Q: What does DFT-LDA give for Pb₃ZrTiSnO₉ (Pm, No. 6)?
A: The enthalpy of mixing ΔH_mix from the Pm end members Pb₃ZrTi₂O₉ and Pb₃ZrSn₂O₉ is -0.738 meV/atom.